Calculated properties

(100)-oriented HfF4 surface, reaction Hf(NMe2)3* + F* + Ga(NMe2)3(g) → Hf(NMe2)4* + GaF(NMe2)2(g) at a top Hf atom (originally bonded to 6 F), 1.52 nm² cell
functional: HSE06-D3(BJ)//r2SCAN+rVV10
remark: not checked against measurements; a state may be metastable
reaction energy of the ligand's uptake: -0.05 eV

(10-10)-cut slab of B4 (wurtzite, P63mc) GaN with 2 cationic layers and vacuum on both sides, bare
functional: r2SCAN+rVV10
remark: not checked against measurements; the film left that phase as it relaxed, and what it became depends on the search
spacing between cation layers 1 and 2 (counted from the surface, mean of both faces): 2.620 Å

O vacancy in Ti3AlC(001)/m-HfO2(001)/Ti3AlC(001), 2.0 Å from the electrode's outer plane at interface 2, at a site bonded to 1 Al + 2 Hf, 7.5×10¹³ per cm²
functional: PBEsol
remark: one site in one model; not checked against measurements
formation energy at the electrode's Fermi level (against O2 molecules): 5.60 eV
scavenging energy to move this site's O into the electrode (negative if favourable) (between the electrode's inner atoms): 1.43 eV
scavenging energy to move this site's O into the electrode (negative if favourable) (in a vacancy of C that the electrode already has): -0.07 eV
energy to move this site's O to the nearer interface (negative if favourable): 0.24 eV

aqueous cleavage of the Si-P bond of SiH2(OH)-PH2 (a cluster model of phosphorus-doped silicon) by F⁻, 3 further explicit waters, etchant at 1 mol/L, associative path
functional: ωB97M-V/SMD//B3LYP-D4
remark: this method missed its lab check
Gibbs energy of the reactant complex relative to the separated reactants (25 °C): 22.5 kJ/mol
Gibbs energy of the first transition state relative to the separated reactants (Si-F forms, 25 °C): 39.9 kJ/mol
Gibbs energy of the first intermediate relative to the separated reactants (adduct, 25 °C): 28.1 kJ/mol
Gibbs energy of the second transition state relative to the separated reactants (Si-P breaks, 25 °C): 41.4 kJ/mol
Gibbs energy of the second intermediate relative to the separated reactants (with the bond broken and a new group on the center, 25 °C): 29.2 kJ/mol
Gibbs energy of the third transition state relative to the separated reactants (H transfer, 25 °C): 31.6 kJ/mol